First-principles data

| compound | symmetry | functional | remark | result |
|---|---|---|---|---|
| F-43m SiC(100) on a Pnma CaSc2O4(001) substrate | - | r²SCAN+rVV10 | - | shortest nearest-neighbour distance across the interface 1.50 Å |
| Fm-3m ScS(100) on Fm-3m Co(100) | - | r²SCAN+rVV10 | - | interfacial work of separation 2.01 J m-2; shortest nearest-neighbour distance across the interface 2.20 Å; junction contact potential -1.75 eV |
| Fm-3m VH2(111) on a P63/mmc Li3As(10-10) substrate | - | r²SCAN+rVV10 | - | shortest nearest-neighbour distance across the interface 1.82 Å; interfacial dipole 2.12 eV |
| I-42d ZnGeAs2(110) on a Fd-3m Si(110) substrate | - | r²SCAN+rVV10 | - | interfacial work of separation 2.55 J m-2; shortest nearest-neighbour distance across the interface 2.33 Å; interfacial dipole -0.237 eV |
| monolayer Sb2Te3 on W(111) | - | r²SCAN+rVV10 with HSE06 band edges | the sheet didn't stay whole; this method failed a lab check: a barrier's change between two contacts, against spectra | electron Schottky barrier 0.0234 eV; hole Schottky barrier 0.711 eV |
| Sc3Bi | Pm-3m | r²SCAN+rVV10 | - | bulk modulus K 67 GPa |
| ZnS(110) with a Pt overlayer | - | r2SCAN | - | areal energy density of the interface 1.00 J m-2 |
| In0.1875Ga0.8125As0.625Sb0.375/In0.0625Al0.9375As on InP(001) | - | HSE06 with spin–orbit coupling | - | conduction band step from In0.1875Ga0.8125As0.625Sb0.375 to In0.0625Al0.9375As 0.361 eV; valence band step from In0.0625Al0.9375As to In0.1875Ga0.8125As0.625Sb0.375 0.747 eV; calculated Eg(In0.1875Ga0.8125As0.625Sb0.375) 0.552 eV; calculated Eg(In0.0625Al0.9375As) 1.66 eV |
| GaN/In0.125Al0.875N on In0.125Ga0.875N(0001) | - | HSE06 with spin–orbit coupling | - | conduction band step from GaN to In0.125Al0.875N 0.691 eV; calculated Eg(GaN) 3.04 eV; calculated Eg(In0.125Al0.875N) 4.16 eV |
| Pm-3n Nb3Pt(100)/P63mc AlN(11-20) Schottky contact | - | r²SCAN+rVV10 with HSE06 band edges | this method failed a lab check: a barrier's change between two metals on one substrate | electron Schottky barrier 2.70 eV; hole Schottky barrier 2.94 eV |
| Si0.59375Ge0.34375Sn0.0625/SiGe (Ge content 6.25%) heterojunction on Si(001) | - | HSE06 with spin–orbit coupling | - | conduction band step from Si0.59375Ge0.34375Sn0.0625 to Si0.9375Ge0.0625 -0.0917 eV; valence band step from Si0.9375Ge0.0625 to Si0.59375Ge0.34375Sn0.0625 0.503 eV; calculated Eg(Si0.59375Ge0.34375Sn0.0625) 0.661 eV; calculated Eg(Si0.9375Ge0.0625) 1.07 eV |
| β-Al0.5In0.25Ga1.25O3/β-Al1.25In0.5Ga0.25O3 heterojunction on β-Ga2O3(−201) | - | a dielectric-dependent hybrid with spin–orbit coupling | - | conduction band step from β-Al0.5In0.25Ga1.25O3 to β-Al1.25In0.5Ga0.25O3 0.366 eV; calculated Eg(β-Al0.5In0.25Ga1.25O3) 5.18 eV; calculated Eg(β-Al1.25In0.5Ga0.25O3) 5.59 eV |
| Zn(0001)/TaN-terminated Ta2N(−12−11) | - | r²SCAN+rVV10 | - | interfacial work of separation 2.56 J m-2; interface spacing 2.16 Å |
| GaAs/ZnSe0.375Te0.625 on In0.3125Ga0.6875As(110) | - | HSE06 with spin–orbit coupling | - | valence band step from ZnSe0.375Te0.625 to GaAs 0.235 eV; calculated Eg(GaAs) 0.852 eV; calculated Eg(ZnSe0.375Te0.625) 1.84 eV |
| TaRe3B2 | Fmm2 | r2SCAN | - | magnetic moment per atom 0.0 μ_B/atom |
| Fm-3m Ni(100) on a P42/nmc ZrO2(100) substrate, lattice match 3 | - | r²SCAN+rVV10 | this method failed a lab check: work of separation | interfacial work of separation 1.72 J m-2 |